Ta at the Σ5 (310)[001] symmetric tilt grain boundary of Cu (fcc) (substituted for Cu, areal solute concentration 1.24 atoms/nm²) was studied in r²SCAN, where its shortest Ta-Cu distance equals 2.66 Å, its Bader charge of the Ta solute equals 1.29 e and its expansion normal to the boundary, relative to the clean one equals 0.05 Å.